Q: What does hybrid DFT (HSE06) give for N on O's site near the interface of amorphous SiO2 on amorphous InGaZnO4 (6.5 Å into the amorphous InGaZnO4 from interface 1, at a site bonded to 1 Ga + 1 In + 1 Zn) (remark: one site in one model; a metastable level; the glass itself may hold the carrier; includes a wider rearrangement of the stack; not converged with the cell's size; an unsure charge correction; this method missed its lab check)?
A: The +3/+2 trap level above the valence band edge of amorphous InGaZnO4 is 2.25 eV, the trap depth below the conduction band of amorphous InGaZnO4, +3/+2 transition is 0.37 eV, the +3/+2 trap level above the valence band edge of amorphous SiO2 is 2.61 eV and the trap depth below the conduction band of amorphous SiO2, +3/+2 transition is 4.86 eV.

Q: What does DFT (r2SCAN) give for Al substitution for Hf at the (011) twin boundary in m-HfO2 (Hf site at 3.3 Å from the boundary plane, net charge -1, 1 solute/1.13 nm²) (remark: not checked against measurements; no finite-size charge correction; the two grains differ in potential)?
A: The segregation energy from substitutional solution in the HfO2 bulk (negative when the solute is bound) is -0.62 eV.

Task: estimate the LAK on r²SCAN geometries result for Be-doped AlP (F-43m, 3.8×10²⁰ cm⁻³, 1.56% of Al sites substituted) (non-SOC calculation, ordered array of neutral impurities, host at its undoped r2SCAN lattice constants) (remark: the same calculation in HSE06 missed its lab check).
Answer: computed doping-induced change in the separation of the host-like conduction and valence band edges -0.027 eV

Q: What does r²SCAN on HSE06 geometries give for the magnesium-nitrogen pair (Mg_Al–N_O) in sapphire (Al2O3) (charge +3, spin 1/2, about C1 symmetry, nucleus: O with 3 Al at 1.83 to 1.90 Å and 1 Mg at 1.89 Å, 2.68 Å from the atom with the most spin) (remark: in a test radical the isotropic part was over 25% off the all-electron value)?
A: The isotropic hyperfine interaction with the oxygen-17 nucleus is -2.99 MHz and the ¹⁷O anisotropic HFCC A_aniso (A∥ = A_iso + 2A_aniso) is -2.42 MHz.

Q: What does DFT (r2SCAN) give for the vacancy-hydrogen pair (Vac_Sr–H_i) in antiferrodistortive TiSrO3 (charge -1, Cs symmetry, local vibrational mode: the 2nd highest of 2, a bend or wag of H across its bond to O) (remark: the perfect host has unstable modes in r2SCAN)?
A: The fraction of the mode's kinetic energy localized on the defect's H atom is 0.78, the normalized kinetic energy distribution (KED) weight in the mode for a neighboring O atom 0.97 Å away from the defect's H is 0.08 and the vibration angle of the defect's H atom with respect to the c-axis is 90 °.

Q: What does r²SCAN on HSE06 geometries give for Ge on P's site in zinc-blende InP [F-43m] (charge 0, spin 1/2, about C1 symmetry, nucleus: P with 4 In at 2.56 to 2.58 Å, 4.19 Å from the atom with the most spin) (remark: sensitive to the k-mesh)?
A: The spin density integrated over the atom's Voronoi cell is 0.068 electrons.

Task: estimate the DFT (PBEsol) result for the band of the scissor of CH2 bonded to C and three Ru (one mode per cell) at the reacting site before the step Et* → CH2=CH2* + H* (earlier: Et is adsorbed alone) on Ru(0001) (clean) (A_cell = 1.0 nm²) (remark: such values missed their lab check in r2SCAN+rVV10).
Answer: harmonic vibrational wavenumber ν̃ 1072 1/cm

Q: What does DFT (r2SCAN) give for an O atom (bonded to 2 In and 1 Ga; to 1 In and 2 Ga without the defect; 3.13 Å from the defect) at an O vacancy (charge +2; the missing O was bonded to 1 In and 2 Ga; nearest metals In at 2.1 Å, Ga at 2.2 Å, Ga at 2.4 Å, Ga at 3.0 Å and Ga at 3.7 Å) in amorphous indium gallium oxide with an atomic In:Ga ratio of 1:2 (remark: not checked against measurements; a learned potential made the glass; includes a lasting rearrangement of the glass; without the cell's charged background, about 0.2 eV higher per unit of positive charge; with the core hole its sign may differ)?
A: The initial-state ΔBE(O 1s) vs. the O mean in the defect-free film is -0.14 eV and the O 1s binding energy shift in the initial-state approximation, relative to the same atom without the defect is -0.22 eV.

Task: estimate the r²SCAN+rVV10 result for the etch step (*Si)(*SiH)2SiH → the surface without it + SiH2(g) (SiH2 leaving, with its neighbour's H) on Si(110) with a monolayer of H (one on each outermost Si atom) (1.25 nm² slab model) (remark: this method missed its lab check on barriers; a spin crossing wasn't calculated; a structure isn't fully relaxed; for the first to leave a perfect terrace; the products lie above the transition state; the saddle covers only part of the step).
Answer: activation energy Ea 2.91 eV

Q: What does PBEsol on HSE06 geometries give for the phosphorus-scandium pair (P_Si–Sc_Si) in 4H-SiC [P6_3mc, hexagonal] (4H polytype, charge +1, spin 1/2, on the quasi-cubic site of Si and the quasi-cubic site of Si, about C1 symmetry, nucleus: C with 4 Si at 1.87 to 1.90 Å, 2.81 Å from the atom with the most spin)?
A: The ¹³C isotropic hyperfine parameter a_iso is 6.45 MHz, the axial component b of the carbon-13 hyperfine tensor (A∥ = a + 2b) is 6.57 MHz and the spin density integrated over the atom's Voronoi cell is 0.060 electrons.

Q: What does r²SCAN+rVV10//rev-vdW-DF2 give for CH2CHCHCH2 adsorbed on Ir(100) (remark: the same calculation in rev-vdW-DF2 missed its lab check)?
A: The binding energy to the surface (negative if bound) is -3.48 eV and the formation energy relative to CH4(g) and H2(g) is 1.87 eV.

Task: estimate the DFT (r2SCAN) result for an O atom (bonded to 4 In; 3.98 Å from the defect) at an O vacancy holding one H (charge +1; as H on metal; the missing O was bonded to 3 In and 1 Ga; nearest metals In at 2.2 Å, In at 2.2 Å, In at 2.2 Å, Ga at 2.3 Å and Ga at 4.0 Å) in amorphous In-Ga oxide (In:Ga = 2:1) (remark: not checked against measurements; a learned potential made the glass; without the cell's charged background, about 0.2 eV higher per unit of positive charge; with the core hole its sign may differ).
Answer: initial-state ΔBE(O 1s) vs. the O mean in the defect-free film 0.02 eV and O 1s binding energy shift in the initial-state approximation, relative to the same atom without the defect 0.10 eV

Q: What does ωB97M-V//ωB97X-D3(BJ) give for gaseous RhHBrCl3 (remark: a species has a lower, rearranged form)?
A: The multiplicity of the most stable spin state is 3.

Task: estimate the PBEsol ΔSCF on r²SCAN geometries result for Ga on In's site next to W on In's site in bixbyite In2O3 [Ia-3] (charge +3, on the In site with 6 O at 2.13 to 2.23 Å, atom: W with 6 O at 1.85 to 2.11 Å, part of the defect) (remark: such values missed their lab check, which had only other elements).
Answer: W 4f core-level binding energy shift relative to substitutional W on the In site in charge state +3 -0.10 eV

Q: What does r²SCAN + T-matrix and Boltzmann transport give for iron on the boron site in zinc-blende BN (charge state -2, 3 unpaired electrons, free-carrier scattering neglected, defect concentration 1 × 10²⁰ cm⁻³) (remark: this method missed its lab check on dopants that give free carriers; the defect's scattering is probably a little low; leaves out scattering by the defect's spin or reorientation)?
A: The κL reduction at room temperature is 60 % and the defect-induced thermal resistivity at room temperature is 1.9 m K/kW.

Q: What does r²SCAN on HSE06 geometries give for the iron-lithium pair (Fe_Ga–Li_Ga) in beta-Ga2O3 [C2/m, monoclinic] (charge 0, spin 5/2, on the Ga site with 4 O at a mean 1.84 Å and the Ga site with 6 O at a mean 2.00 Å, about C1 symmetry, nucleus: O with 2 Ga at 1.85 to 1.97 Å and 1 Fe at 1.93 Å, 1.93 Å from the atom with the most spin)?
A: The e²qQ/h for ¹⁷O is 5.26 MHz and the spin density integrated over the atom's Voronoi cell is 0.100 electrons.

Q: What does DFT (r2SCAN) give for an O atom (bonded to 3 In and 1 Zn; 3.19 Å from the defect) at an O vacancy holding two H (charge +2; as one H on metal and a hydroxyl; the missing O was bonded to 3 In; nearest metals In at 2.0 Å, In at 2.1 Å, In at 2.3 Å, Zn at 3.4 Å and In at 3.6 Å) in amorphous indium zinc oxide with an atomic In:Zn ratio of 5:1 (remark: not checked against measurements; a learned potential made the glass; without the cell's charged background, about 0.2 eV higher per unit of positive charge; with the core hole its sign may differ)?
A: The initial-state ΔBE(O 1s) vs. the O mean in the defect-free film is 0.64 eV and the O 1s binding energy shift in the initial-state approximation, relative to the same atom without the defect is 0.34 eV.

Task: estimate the LAK on r²SCAN geometries result for a Zn atom (bonded to 4 O; 3.24 Å from the defect) at an O vacancy holding two H (charge 0; as two H on metals; the missing O was bonded to 2 In and 2 Zn; nearest metals Zn at 1.8 Å, In at 2.2 Å, In at 2.4 Å, Zn at 2.6 Å and Ga at 3.3 Å) in a-In–Ga–Zn–O with cation ratio In:Ga:Zn = 1:1:2 (remark: such values missed their lab check; a learned potential made the glass).
Answer: nuclear quadrupole coupling constant C_Q of ⁶⁷Zn -20.4 MHz

Task: estimate the ωB97X-D3(BJ) result for the reactant-side complex (gas-phase protolysis, Ga(C2H5)F2 + HF → GaF3 + C2H6) (multiplicity = 1).
Answer: ΔS with respect to the free reactants at 298 K and 1 bar -128.1 J/(mol K) and Hirshfeld fragment charge (first reactant) -0.07 e

Task: estimate the HSE06-D3(BJ)//r²SCAN+rVV10 result for the ligand transfer F* + SOCl2 → Cl* + SOFCl, which hands Cl to the added Al atom (originally bonded to 5 F) on alpha-AlF3 (01-12) slab with one surplus AlF3 formula unit on the surface (A = 1.92 nm² per surface cell) (remark: not checked against measurements).
Answer: energy of adsorption before the reaction step (negative if bound) -1.46 eV, ΔE (separated reactants → separated products) 0.43 eV, E(adsorbed products) − E(separated reactants) -0.93 eV, E_des(product) 1.36 eV and E_rxn for the most stable form of the surface found, isolated reactants to isolated products 0.21 eV

Task: estimate the HISS result for F_O in amorphous In-Ga oxide (In:Ga = 1:5) (on a threefold O site with Ga neighbors at 1.84, 1.90 and 1.98 Å in the pristine host, Fermi energy at the conduction band edge, with respect to ½F2 and ½O2) (remark: a learned potential made the glass; not checked against measurements; one site in one model).
Answer: E^f (q = +1) -0.04 eV

Task: estimate the r²SCAN+rVV10 result for a ferroelectric Pca2_1 Hf0.5Zr0.5O2(001) film sandwiched between Ti-terminated TiN(111) electrodes under short-circuit conditions (8 cation planes thick, ordered alloy, rock-salt TiN strained to fit the film, abrupt single-domain model, polarization counted from cubic fluorite, polarized from bottom to top, with one added O atom between cation planes 6 and 7 from the bottom, one per 79 Å², neutral cell, planes counted from the interface that the polarization points away from) (remark: not checked against measurements; the film became distorted at an interface).
Answer: mean Bader charge per cation in cation plane 1 2.19 e, mean Bader charge per cation in cation plane 2 2.67 e, mean Bader charge per cation in cation plane 3 2.67 e, mean Bader charge per cation in cation plane 4 2.67 e, mean Bader charge per cation in cation plane 5 2.67 e and mean Bader charge per cation in cation plane 6 2.66 e

Task: estimate the LAK on r²SCAN geometries result for an O atom (bonded to 1 In and 3 Zn; to 2 In and 2 Zn without the defect; 2.39 Å from the defect) at an O vacancy (charge +2; the missing O was bonded to 4 Zn; nearest metals Zn at 2.0 Å, Zn at 2.1 Å, Zn at 2.1 Å, Zn at 2.3 Å and Ga at 3.3 Å) in a-In–Ga–Zn–O with cation ratio In:Ga:Zn = 5:1:6 (remark: such values missed their lab check; a learned potential made the glass).
Answer: C_Q (e²qQ/h) of ¹⁷O -1.83 MHz

Q: What does RPBE//r²SCAN+rVV10 give for the reaction N-AlMe(OiPr)* + N2H4 → N-Al(OiPr)(NHNH2)* + CH4 (co-reactant's ligand exchange; following N-H* + AlMe2(OiPr) → N-AlMe(OiPr)* + CH4; the grafted Al is bonded to one N and two NH2 of the surface) on (0001) face of β-Si3N4 bearing 6.0 NH2 and 6.0 NH per 100 Å² (lateral cell size 1.50 nm²) (remark: not checked against measurements)?
A: The energy change on reactant adsorption (adsorbed minus separated) is -0.01 eV, the reaction energy with reactants and products at infinite separation is -0.88 eV, the energy change on going from infinitely separated reactants to surface-bound products, before any desorb is -0.81 eV and the ΔE_des (gaseous product) is -0.07 eV.

Task: estimate the r²SCAN+rVV10 result for the band of the W-O stretch of OH bonded to Ga and W (mixed with the bend of OH bonded to Ga and In; one mode per cell) at the reacting site before the step O-H* + O-WF5* → (O)2WF4* + HF (earlier: WF6 binds at O-H and loses F as HF) on a-InGaZnO4 surface at a coverage of 6.9 OH/nm² (A_cell = 1.2 nm²) (remark: one small patch, and a learned potential made the glass).
Answer: average bond length for the stretching mode 2.053 Å, Cartesian force constant of the bonded pair projected onto the bond axis 7.8 eV/Å² and contribution of the assigned motion to the band 17 %

Q: What does rev-vdW-DF2 give for AbC/BcA-stacked HfSSe over HfSe2 (S, Hf and Se planes from the bottom up) (stacking listed bottom to top, anions in uppercase, layers strained to a common in-plane lattice constant) (remark: not checked against measurements)?
A: The electrostatic potential difference (vacuum above minus vacuum below) is -63.1 mV, the interlayer shear mode (SM) frequency for rigid layers is 8.9 1/cm and the rigid-layer compressional mode frequency is 27.2 1/cm.

Q: What does r²SCAN+rVV10 give for the etch step *AlBr + HBr(g) → *AlBr-Br + H (on 1 N), where Br is shared with Al (HBr splitting its H-Br bond; once the site has reacted with 1 HBr) on clean AlN(10-10) (0.93 nm² slab model)?
A: The zero-point vibrational energy (ZPVE) correction to the pre-reaction adsorption energy is 0.01 eV.

Q: What does r²SCAN+rVV10 give for polar orthorhombic (Pca21) Hf0.5Zr0.5O2 with uncompensated vacancies on 1.56% of the O sites ((111) film at +2% biaxial strain, one quasi-random Hf16Zr16O63 cell, uniform polarization reversal through the tetragonal structure)?
A: The V/N_cation at the transition state is 34.02 Å3 and the computed electronic band gap (at the transition state) is 1.7 eV.

Task: estimate the hybrid DFT (HSE06) result for O on C's site next to a vacancy of C in C [Fd-3m] (charge +1, spin 1/2, about Cs symmetry, nucleus: C with 4 C at 1.53 to 1.55 Å, 2.42 Å from the atom with the most spin, mean of 2 alike, the higher in isotropic coupling's size of 2 such) (remark: may be spin-contaminated).
Answer: ¹³C isotropic hyperfine parameter a_iso 30.6 MHz, axial component b of the carbon-13 hyperfine tensor (A∥ = a + 2b) 4.76 MHz, spin density integrated over the atom's Voronoi cell 0.037 electrons, integrated s spin density inside the atomic PAW sphere 0.005 electrons and atomic p spin population ρp (PAW sphere) 0.024 electrons

Task: estimate the harmonic transition-state theory on rev-vdW-DF2 result for the reaction Ni(CH2CHCH2)(Cp)* → Ni(cyclo[CCHCHCHCH])(CH2CHCH2)* + H* on Ni/Si-terminated NiSi(111) precovered with 2.6 H per nm² (lateral cell area: 1.16 nm²) (remark: this method missed its lab check on clean surfaces' barriers; the layer rearranges into a higher form than its reference, and a lower one may exist; may be too fast, as any rise to the separated fragments isn't counted).
Answer: log10 of the forward rate constant in s⁻¹ at 200 °C 5.0, log10 of the forward rate constant in s⁻¹ at 300 °C 6.5 and log10 of the forward rate constant in s⁻¹ at 400 °C 7.6

Q: What does DFT (r2SCAN) give for the beryllium-silicon pair (Be_Al–Si_Al) in AlAs (charge state 0, Cs symmetry)?
A: The mean Be–As distance over 4 neighbors of the defect Be atom in a 64-site cell with one k-point is 2.318 Å, the mean Si–As distance over 4 neighbors of the defect Si atom in a 64-site cell with one k-point is 2.405 Å and the net μ_spin is 0 Bohr magnetons.

Task: estimate the r²SCAN+rVV10//rev-vdW-DF2 result for Al(CH3)2Cp adsorbed on Al-terminated NiAl(100) (remark: the same calculation in rev-vdW-DF2 missed its lab check on binding energies; an adsorbate's ring lies on the surface, and has nearly left its metal).
Answer: harmonic Gibbs free energy of adsorption at 10 Pa and 200 °C -1.28 eV, harmonic Gibbs free energy of adsorption at 10 Pa and 300 °C -0.95 eV and harmonic Gibbs free energy of adsorption at 10 Pa and 400 °C -0.63 eV